CdTi₂C (space group R3m) by LDA → formation energy from the elements -0.65 eV/atom
InGa₃Sb₄ (space group Pmm2) by LDA (remark: doubtful: it includes the strain energy of another functional's geometry) → formation energy from the elements -0.10 eV/atom
Cu₃TaSe₂Te₂ (space group Cmm2) by r2SCAN → formation energy from the elements -0.46 eV/atom
Ga2AlBAs4 (space group P-42m) by HSE06 → formation energy from the elements -0.30 eV/atom